Q: What does GGA-PBE give for KAsS2 (R-3m)?
A: The elastic constant C33 is 84.31 GPa, the elastic constant C44 is 28.62 GPa, the Hill-averaged Poisson ratio is 0.231, the polycrystalline P-wave velocity is 5.180 km/s, the transverse elastic wave velocity in the polycrystal is 3.065 km/s and the elastic Debye temperature θ_D is 352.3 K.

Q: What does GGA-PBEsol give for NaInSe2 (R-3m) (-3.6% biaxial strain in the (0001) plane)?
A: The elastic constant C33 is 76.00 GPa, the elastic constant C44 is 24.43 GPa, the energy relative to the unstrained structure is 22.71 meV/atom, the average in-plane stress (tensile positive) is -4.261 GPa, the Hill-averaged Poisson ratio is 0.269 and the polycrystalline P-wave velocity is 4.107 km/s.